Simulation summary

Crystal & Space group & Theory & Result \\
\hline
MgNiCu$_{14}$ & Amm2 & DFT-r2SCAN & average Bader volume of Mg 4.9 Å3; average Bader volume of Ni 13.3 Å3; average Bader volume of Cu 12.0 Å3 \\
La$_2$CuAg & Amm2 & DFT-r2SCAN & average Bader volume of La 26.9 Å3; average Bader volume of Cu 25.4 Å3; average Bader volume of Ag 28.8 Å3 \\
Bi$_3$Se$_2$S$_2$ & C2/m & r2SCAN+rVV10 & average Bader volume of Bi 24.8 Å3; average Bader volume of Se 33.4 Å3; average Bader volume of S 31.4 Å3 \\
Y$_2$Pd$_6$Si & Fm-3m & DFT-r2SCAN & average Bader volume of Y 14.5 Å3; average Bader volume of Pd 20.0 Å3; average Bader volume of Si 9.2 Å3 \\
Mg$_5$RhAg & P4/mmm & DFT-r2SCAN & average Bader volume of Mg 7.7 Å3; average Bader volume of Rh 56.0 Å3; average Bader volume of Ag 42.9 Å3 \\
Rb$_2$CeU$_2$S$_6$ & C2/m & r2SCAN+rVV10 & average Bader volume of Rb 29.1 Å3; average Bader volume of Ce 20.8 Å3; average Bader volume of U 20.7 Å3; average Bader volume of S 34.2 Å3 \\
TiIrZn$_3$ & P2$_1$/m & DFT-r2SCAN & average Bader volume of Ti 10.3 Å3; average Bader volume of Ir 21.7 Å3; average Bader volume of Zn 14.3 Å3 \\
CuZrF$_6$ & I4/mmm & r2SCAN+U & average Bader volume of Cu 8.7 Å3; average Bader volume of Zr 9.9 Å3; average Bader volume of F 16.2 Å3 \\
CdAl$_2$SeS$_3$ & P1 & DFT-r2SCAN & average Bader volume of Cd 20.3 Å3; average Bader volume of Al 5.5 Å3; average Bader volume of Se 36.0 Å3; average Bader volume of S 32.6 Å3 \\
Cr$_2$GeC & R-3m & DFT-r2SCAN & average Bader volume of Cr 9.4 Å3; average Bader volume of Ge 19.0 Å3; average Bader volume of C 10.4 Å3 \\
LiYUSe$_4$ & Imma & r2SCAN+rVV10 & average Bader volume of Li 4.3 Å3; average Bader volume of Y 15.1 Å3; average Bader volume of U 20.9 Å3; average Bader volume of Se 39.3 Å3 \\
TlAlSn2F8 & P-1 & DFT-r2SCAN & average Bader volume of Tl 30.5 Å3; average Bader volume of Al 3.0 Å3; average Bader volume of Sn 23.4 Å3; average Bader volume of F 14.2 Å3 \\